| formula | space group | functional | result |
|---|---|---|---|
| KNa<sub>2</sub>InCl<sub>6</sub> | R3, rhombohedral | r2SCAN+rVV10 | distance to the convex hull 29 meV/atom; E<sub>coh</sub> 3.27 eV per atom; theoretical density 2.59 g/cc |
| UVCl<sub>6</sub> | C2/m, monoclinic | r2SCAN+U+rVV10 | in-plane electron mass 35 m₀; density of states effective mass for electrons 18 m₀; N<sub>c</sub> at 300 K 2e+21 cm⁻³; separation between the lowest conduction band and the next one of the same spin 0.46 eV; hole effective mass m<sub>h</sub>* 35 m₀; in-plane hole effective mass 24 m₀ |
| Ti10Ge6C | P-31m | r²SCAN | 3d-projected electron count per Ti site in the occupied bands 2.9; Ti 3d-band center vs. E<sub>F</sub> (occupied states) -1.74 eV; 4s-projected electron count per Ge site in the occupied bands 1.4; Ge 4s-band center vs. E<sub>F</sub> (occupied states) -9.11 eV; 4p-projected electron count per Ge site in the occupied bands 3.2; Ge 4p-band center vs. E<sub>F</sub> (occupied states) -3.06 eV |
| Au<sub>5</sub>CdAl<sub>2</sub> | Immm, orthorhombic | r²SCAN | reflectance at 450 nm 63 %; reflectance at 550 nm 68 %; reflectance at 633 nm 78 %; reflectance at 650 nm 79 % |